Crystal & Symmetry & Case & Functional & Computed lowest direct bandgap [eV] \\
\hline
MgCd3Se3Te & P3m1 & - & HSE06 hybrid DFT & 1.227 \\
RbIBr2 & R-3m & -1.2% uniaxial strain parallel to [0001] & r2SCANh+SOC & 2.978 \\